Calculated properties

1. Fe2Mn3Si3 [P6_3/mcm]: r2SCAN+DMFT at 600 K with a fixed double counting daylight transmittance of a metal's 10 nm film by DMFT 30 %, paramagnet's gap in DMFT's optics 0.0 eV, weight of the conductivity under 0.5 eV by DMFT, as a share of the bands' 104 %, absorption coefficient at 5000 nm by DMFT 22.9 per μm, reflectance at 5000 nm by DMFT 81 %, solar absorptance of a flat surface by DMFT 48 %
2. MgMn6Sn6 [P6/mmm]: r2SCAN+DMFT at 600 K with a fixed double counting daylight transmittance of a metal's 10 nm film by DMFT 18 %, paramagnet's gap in DMFT's optics 0.0 eV, weight of the conductivity under 0.5 eV by DMFT, as a share of the bands' 68 %, absorption coefficient at 5000 nm by DMFT 20.6 per μm, reflectance at 5000 nm by DMFT 78 %, solar absorptance of a flat surface by DMFT 41.7 %